an extra Ru atom in amorphous La2Hf2O7, charge -1, mean over cells' lowest sites / DFT (r2SCAN) (remark: a learned potential made the glass) / net Bader charge of Ru -0.32 e / net spin magnetization 1 μB
clean RuAl(110) surface, surface Ru atom (bonded to H, 6 Al and 4 Ru; level with the adsorbate-free surface's top heavy atom) beside intact adsorbed (2,4-dimethylpentadienyl)(ethylcyclopentadienyl)ruthenium, coverage 1.00 per nm² / r2SCAN on r2SCAN+rVV10 geometries (remark: partly dissociated, with a bond stretched by over 18%) / initial-state Bader charge of Ru (no core hole) -1.83 e / final-state Bader charge of Ru, including the core-hole charge -1.65 e
(0001) surface of β-Si₃N₄ with NH₂ and NH coverages of 6.0 and 6.0 nm⁻², Ru atom (in a molecule with no bond to the surface; bonded to 10 C) of intact adsorbed Ru(EtCp)2, coverage 0.67 per nm² / r2SCAN on r2SCAN+rVV10 geometries / initial-state Bader charge of Ru (no core hole) 0.59 e / final-state Bader charge of Ru, including the core-hole charge 0.37 e / change in adsorbate Bader electron population from the ground state to the core-hole state (overestimates electron transfer) 0.06
amorphous Y₂Si₂O₇ with one added Ru atom, charge 0, mean over cells / DFT (r2SCAN) (remark: a learned potential made the glass; a saddle is unconfirmed) / Bader charge of Ru at the migration saddle point 0.02 e / distortion energy of the amorphous matrix at the saddle point for migration 2.94 eV
clean Ru(0001), surface Ru atom (bonded to 9 Ru, and to Ti of the adsorbate; level with the adsorbate-free surface's top heavy atom) beside intact adsorbed TiF4, coverage 0.99 per nm² / r2SCAN on r2SCAN+rVV10 geometries / initial-state Bader charge of Ru (no core hole) -0.32 e / final-state Bader charge of Ru, including the core-hole charge -0.58 e
Pt [Fm-3m], Ru on Pt's site at the coherent twin boundary on (111) / DFT (r2SCAN) / Bader charge on Ru at the site closest to the fault plane 0.59 e / dNN(Ru), site closest to fault plane 2.764 Å / Q_Bader(Ru), far from the fault 0.60 e / distance between Ru and its closest neighboring atom, far from the fault 2.754 Å / V_rel (far from the fault) -1.0 Å^3
an extra Ru atom in amorphous Y2O3, charge -1, mean over cells' lowest sites / DFT (r2SCAN) (remark: a learned potential made the glass; charge or spin leaves the guest in some cells) / net Bader charge of Ru -0.18 e / net spin magnetization 1 μB
amorphous GeO₂ with one added Ru atom, charge +2, mean over cells' lowest sites / DFT (r2SCAN) (remark: a learned potential made the glass) / net Bader charge of Ru 1.28 e / net spin magnetization 2 μB